{"formula": "reaction Ru(cyclo[CH2CHCHCHCHCH])* → Ru* + cyclo[CH2CHCHCHCHCH]* on Ru/Si-terminated CsCl-type RuSi(110) precovered with 14.4 Si per nm²", "case": "A = 0.97 nm²", "xc": "harmonic transition-state theory on RPBE//rev-vdW-DF2", "remark": "only an estimate, as no saddle converged", "log10 of the forward rate constant in s⁻¹ (200 °C)": -7.5, "log10 of the forward rate constant in s⁻¹ (300 °C)": -3.7, "log10 of the forward rate constant in s⁻¹ (400 °C)": -1.0, "log10 of the backward rate constant in s⁻¹ (300 °C, per site at unit coverages)": 0.5}
{"formula": "the reaction MoBr4* → MoBr3* + Br* on Si-terminated Mo3Si(110) precovered with 14.8 H per nm²", "case": "1.35 nm² cell", "xc": "harmonic transition-state theory on r²SCAN+rVV10//rev-vdW-DF2", "remark": "the same calculation in rev-vdW-DF2 missed its lab check on clean surfaces' barriers; the layer rearranges into a higher form than its reference, and a lower one may exist; an adsorbed state may be short-lived; may be too fast, as any rise to the separated fragments isn't counted", "log10 of the forward rate constant in s⁻¹ (200 °C)": 8.4, "log10 of the forward rate constant in s⁻¹ (300 °C)": 9.1, "log10 of the forward rate constant in s⁻¹ (400 °C)": 9.7}